crystal	space group	case	method	remark	result	experimental value
C₂H₃AgClN	P2₁/m	at 4.5 GPa	rev-vdW-DF2	doubtful	CBM effective mass 1.55 m₀	-
Ag2BaNb2O7	I4/mmm	-	PBEsol	-	formation energy -2.18 eV/atom	-
carbon diselenide	Cmce	at 4 GPa	LDA	-	hole conductivity effective mass (directional harmonic mean) 0.356 m₀; Voigt–Reuss–Hill shear modulus 12.25 GPa; modulus of elasticity (Hill average) 32.42 GPa; ν (Hill average) 0.323	-
intermetallic Co₂PdFe₄	I4mm	-	PBEsol+DMFT	-	maximum long-time d-shell magnetic moment in the paramagnetic phase 2.497 Bohr magnetons; largest instantaneous d-shell moment m_inst 2.744 Bohr magnetons	-
TaW₂B₄ (tantalum tungsten boride)	Immm	+2.25% shear strain between [100] and [010]	PBEsol	-	electronic density of states near the Fermi level (within about 0.2 eV) 0.307 states/eV per atom; E_strain 4.115 meV per atom; shearing stress (τ) 6.010 GPa	-
Pt4Ag2InGa	P4/mmm	-2% biaxial strain in the (001) plane	PET-MAD-S 1.6 (machine-learned potential)	-	E_strain 7.765 meV per atom; mean biaxial stress (tension positive) -3.958 GPa	-
Sc₂OS₂	P4/nmm	+3.6% biaxial strain in the (001) plane, other dimensions held	HSEsol	-	calculated bandgap energy 0.85 eV	-
D0a NbPt₃	-	+0.5% biaxial strain in the (100) plane	r²SCAN	-	largest Pt–ligand distance in the first coordination shell 2.861 Å; relative change in the (100) interplanar spacing -0.429 %	-
intermetallic Ag₂CuAl₄	R3m	-	TASK	doubtful	electronic density of states near the Fermi level (within about 0.2 eV) 0.240 states/eV per atom	-
Ta4Co7Ag	R-3m	-3% uniaxial strain along [1-100]	PBEsol	-	V/N 12.7 Å^3/atom	-
Ba₄TiRu₃O₁₂ (barium titanium ruthenium oxide)	R3̄m	-	r2SCAN+SOC	-	magnetic moment 0.20 μB per atom	-
Hf₃MoCo₂Ge₃ (hafnium molybdenum cobalt germanide)	Amm2	-	HSE06	without LO-TO splitting	maximum zone-center phonon frequency (no LO-TO splitting) 296 cm^-1	-
ordered In₀.₅Ga₀.₅Sb	P4/mmm	+1% uniaxial strain along [110]	PBEsol	-	calculated bandgap energy 0.00 eV	unstrained In0.5Ga0.5Sb (alloy, F-43m): band gap 0.43 eV
YScNb₂Si₂ (yttrium scandium niobium silicide)	Ima2	-	r2SCAN+SOC	doubtful: it includes the strain energy of another functional's geometry	formation energy -0.69 eV/atom	-
LiNa₂AgO₂ (lithium sodium silver oxide)	I4/mmm	-	r²SCAN	-	formation energy -1.24 eV/atom	-
BeCu₂PbSe₄ (beryllium copper lead selenide)	Ama2	+4.5% shear strain between [010] and [001]	PBEsol	-	electronic density of states near the Fermi level (within about 0.4 eV) 0.416 states/eV per atom; E_strain 3.428 meV per atom; shearing stress (τ) 1.033 GPa	-